Calculated properties

Sn₄SeS₃ [Cm, #8]; mBEEF (remark: doubtful: it includes the strain energy of another functional's geometry); excess enthalpy over a mechanical mixture of Cmcm SnSe and Cmcm SnS: -0.383 meV per atom
Sn₄Se₃S [Cm, #8]; mBEEF (remark: doubtful: it includes the strain energy of another functional's geometry); excess enthalpy over a mechanical mixture of Cmcm SnSe and Cmcm SnS: 0.387 meV per atom